Calculated properties

ScAuZnAl in No. 216 by PET-MAD-S 1.6 (machine-learned potential) -> longitudinal acoustic velocity (polycrystalline average) 4.035 km s⁻¹, vt (polycrystal) 1.831 km s⁻¹, θD from the mean sound velocity 239.3 K
SrLaAgS₂Te in No. 63, neutral interstitial Te, 36-atom supercell, elemental reference states by vdW-DF-C09 (remark: doubtful: it includes the strain energy of another functional's geometry) -> E_form 0.87 eV
NbVO₅ in No. 129, (100) face, 6.8 Å slab by DFT (r2SCAN) -> surface energy per unit area 0.64 J/m^2
Ni₃In₄ in No. 12, (110) face, 7.8 Å slab by DFT-PBEsol -> surface energy per unit area 1.22 J/m^2
LaCoNi in No. 187, neutral Co-on-La antisite defect, 24-atom supercell, elemental reference states by hybrid DFT (HSE06) (remark: doubtful: it includes the strain energy of another functional's geometry) -> E_form -4.13 eV
ordered Ga₀.₇₅Al₀.₂₅As₀.₅Sb₀.₅ in No. 6, neutral As-on-Sb antisite defect (next to 4 Ga), 32-atom supercell, elemental reference states by MACE-MPA-0+D3(BJ) (machine-learned potential) -> E_form -0.49 eV
Ge2STe in R3m, (11-20) surface, 4.0 Å film by DFT-PBEsol -> CBM depth below vacuum 4.01 eV
Ti₃Fe₂Ga in No. 123 by optB88-vdW (remark: doubtful: it includes the strain energy of another functional's geometry) -> formation energy per atom -0.40 eV/atom
HfSc₂Pt₂Ag₃ in No. 38 by rev-vdW-DF2 -> mean density of states in a window of roughly ±0.4 eV centred on EF 0.586 states/eV per atom
GeAs₂ in No. 55, freestanding sheet, 2-layer-thick film by PBEsol+D3(BJ) -> CBM depth below vacuum 4.17 eV
Y₄SiPTe₂ in No. 10, neutral Y monovacancy (next to 2 P, 1 Si and 3 Te), 32-atom simulation cell by DFT (r2SCAN) -> mean radial displacement of the defect's first coordination shell (positive outward) 0.044 Å, largest displacement of a host atom 0.117 Å
RbSnCl3 in P21/m, (100) surface, 10.9 Å film by OFR2 -> surface energy per unit area 0.15 J/m^2
Rb₂Te₅ in No. 12, neutral interstitial Rb, 28-atom simulation cell by DFT (r2SCAN) -> largest displacement of a host atom 2.470 Å
Sr₂Pd₂Ag in No. 127, (100) face, 18.5 Å slab by DFT (LDA) -> vacuum work function 2.70 eV
MnCdAl₄O₈ in No. 216 by DFT-PBEsol (remark: doubtful) -> hole conductivity effective mass (directional harmonic mean) 1.751 m_0
Cu2O3 in Fdd2, (010) surface, 5.9 Å film by LDA+U -> VBM depth below vacuum 7.26 eV